Simulation summary

With transition-state theory on optB88-vdW//r²SCAN+rVV10 (no better than guessing on published processes), we obtain for the initial uptake of tricarbonyl(trimethylenemethane)ruthenium after the inhibitor bis(dimethylamino)dimethylsilane (100 Pa; a layer with a one-molecule gap in each cell wherever it stays) on clean (0001) surface of ruthenium in comparison with amorphous HfO2 bearing 6.7 OH per square nanometer (precursor at 10 Pa) (remark: r2SCAN+rVV10 missed its lab check on sticking probabilities; first steps on ideal surfaces, not a film's selectivity; one patch of a glass that a learned potential made; this approach missed its lab check on selectivity; uptake on HfO2 is rough; uptake on Ru(0001) may be too high) a lg of the substrate-to-substrate uptake rate ratio, Ru(0001) divided by HfO2, T = 150 °C of 12.2, a lg of the substrate-to-substrate uptake rate ratio, Ru(0001) divided by HfO2, T = 250 °C of 10.6 and a lg of the substrate-to-substrate uptake rate ratio, Ru(0001) divided by HfO2, T = 350 °C of 9.5.